DFT results

Hf2SiGeO8 in C222 was studied in PBEsol+U (remark: doubtful), where its hole mass (harmonic mean over directions) equals 5.896 m_e.

Within DFT-PBEsol, Rb2PbCd2Te4 in C2/m, No. 12 is found to have a hole mass (harmonic mean over directions) of 0.619 m_e, a shear modulus (Hill average) of 11.45 GPa, a Young's modulus (Hill average) of 29.01 GPa, a Poisson's ratio (Hill average) of 0.267 and a longitudinal speed of sound in a polycrystal of 2.504 km/s.

LiAsCO in Cmcm, No. 63 was studied in rVV10, where its hole mass (harmonic mean over directions) equals 0.665 m_e, its shear modulus (Hill average) equals 8.07 GPa, its Young's modulus (Hill average) equals 21.77 GPa and its Poisson's ratio (Hill average) equals 0.349.

RbPbTlBr6 in P312, No. 149 was studied in PBEsol+D3 (remark: doubtful: it relaxed to a cell whose proportions differ from the given one's by over 8%), where its hole mass (harmonic mean over directions) equals 1.729 m_e.

Within DFT-r2SCAN, CaZn2O3 in Immm, No. 71 is found to have a hole mass (harmonic mean over directions) of 1.144 m_e.

Within DFT-r2SCAN, ZnSbInS4 in Imma, No. 74 (remark: doubtful) is found to have a hole mass (harmonic mean over directions) of 0.765 m_e.

Ca2SiSe5 in Cm, No. 8 was studied in DFT-PBEsol (remark: doubtful: the gap is so narrow that the bands may be inverted), where its hole mass (harmonic mean over directions) equals 0.551 m_e.

Within DFT-HSE06, CoNiVSi3 in I2_12_12_1, No. 24 (remark: doubtful) is found to have a hole mass (harmonic mean over directions) of 0.411 m_e.